Calculated properties

[hybrid DFT (HSE06)] α-Al2O3 [R-3c], nearest-neighbor F_O–C_O pair, lowest-energy configuration for each charge state (remark: the pair may not be bound; the spin is unsure; the supercell may bias an open shell's anisotropy; its two charges lie on unlike sites or axes; not checked against measurements): CTL (+2/+1) referenced to the valence band edge, cell volume changed hydrostatically by -1.5% = 2.560 eV, CTL (+2/+1) referenced to the valence band edge, cell volume changed hydrostatically by +1.5% = 2.614 eV, (+2/+1) charge transition level above the VBM at -2% biaxial strain in the (001) plane = 2.317 eV, (+2/+1) charge transition level above the VBM at +2% biaxial strain in the (001) plane = 2.621 eV, CTL (+2/+1) from the valence band edge at -1% strain, [100] uniaxial loading, most favourable orientation = 2.557 eV, CTL (+2/+1) from the valence band edge at +1% strain, [100] uniaxial loading, most favourable orientation = 2.596 eV